Crystal & Symmetry & System & Method & Remark & ω_max(Γ) [cm-1] \\
\hline
CdHgS2 & R3m & cell parameters taken from HgZnS2 & GGA-PBEsol & without LO-TO splitting & 354 \\